Compound & Space group & Case & Theory & Reflectance R at λ = 589 nm [%] & Refractive index at a wavelength of 589 nm & Absorption index k at 589 nm & Refractive index at a wavelength of 193 nm & Absorption index k at 193 nm \\
\hline
RuZr4 & R-3m & constrained to the Ti4Ru lattice & LDA & 66.73 & 3.494 & 4.671 & 1.223 & 2.798 \\
Ag4Ni5 & I4/mmm & - & PBEsol & 58.95 & 2.244 & 3.368 & 1.307 & 1.492 \\
Ir8Ni & I4/mmm & under biaxial strain of +2% in the (110) plane & OFR2 & 76.57 & 2.750 & 5.735 & 0.928 & 1.837 \\
MoS2Se4Sn2 & P3m1 & - & r²SCAN+rVV10 & 26.94 & 3.082 & 0.460 & 2.379 & 2.161 \\